DFT results

| compound | symmetry | system | method | remark | result |
|---|---|---|---|---|---|
| alpha-quartz SiO2 | P3221 | Al on Si's site next to Mg on Si's site, in its lowest form at each charge | HSE06 | the pair may not be bound; the supercell may bias an open shell's anisotropy; not checked against measurements | slope of the formation energy with tensile biaxial strain in the (001) plane (charge -2, Fermi level at the valence band top) -119 meV/%; slope of the formation energy with tensile strain under uniaxial stress along [100] (charge -2, Fermi level at the valence band top, minimum over orientations) -80 meV/%; slope of the formation energy with tensile strain under uniaxial stress along [100] (charge -2, Fermi level at the valence band top, maximum over orientations) -31 meV/% |
| baddeleyite-type HfO2 | - | tantalum-on-hafnium substitution adjacent to a nitrogen-on-oxygen substitution, minimum-energy configuration at every charge state | DD-r2SCAN | the supercell may bias an open shell's anisotropy; not checked against measurements | slope of the formation energy with tensile biaxial strain in the (001) plane (charge -1, Fermi level at the valence band top) -25 meV/%; slope of the formation energy with tensile strain under uniaxial stress along [100] (charge -1, Fermi level at the valence band top) -61 meV/% |
| rhombohedral LaAlO3 | R-3c, no. 167 | manganese-on-aluminum substitution, minimum-energy configuration at every charge state | HSE06 | rough, as the host's stress is far from linear; the supercell may bias an open shell's anisotropy; not checked against measurements | slope of the formation energy with tensile biaxial strain in the (001) plane (charge +1, Fermi level at the valence band top) -22 meV/%; slope of the formation energy with tensile strain under uniaxial stress along [100] (charge +1, Fermi level at the valence band top) -5 meV/% |
| monoclinic ZrO2 | - | nitrogen-on-oxygen substitution adjacent to a lanthanum-on-zirconium substitution, minimum-energy configuration at every charge state | HSE06 | the supercell may bias an open shell's anisotropy; not checked against measurements | slope of the formation energy with tensile biaxial strain in the (001) plane (charge +3, Fermi level at the valence band top) -217 meV/%; slope of the formation energy with tensile strain under uniaxial stress along [100] (charge +3, Fermi level at the valence band top) -116 meV/% |
| rutile SnO2 | P4_2/mnm, no. 136 | osmium-on-tin substitution, minimum-energy configuration at every charge state | DD-r2SCAN | the supercell may bias an open shell's anisotropy; not checked against measurements | slope of the formation energy with tensile biaxial strain in the (001) plane (charge +1, Fermi level at the valence band top) 79 meV/%; slope of the formation energy with tensile strain under uniaxial stress along [100] (charge +1, Fermi level at the valence band top) 16 meV/% |
| alpha-Al2O3 | - | interstitial hydrogen adjacent to a calcium-on-aluminum substitution, minimum-energy configuration at every charge state | DD-r2SCAN | the supercell may bias an open shell's anisotropy; not checked against measurements | slope of the formation energy with tensile biaxial strain in the (001) plane (charge +2, Fermi level at the valence band top) -250 meV/%; slope of the formation energy with tensile strain under uniaxial stress along [100] (charge +2, Fermi level at the valence band top, minimum over orientations) -135 meV/%; slope of the formation energy with tensile strain under uniaxial stress along [100] (charge +2, Fermi level at the valence band top, maximum over orientations) -20 meV/% |